First-principles data

PW91 run on BaPbSO5 [Cm] finished: ΔH_mix relative to Pb2SO5 (C2/m) and Ba2SO5 (C2/m) = -39.59 meV per atom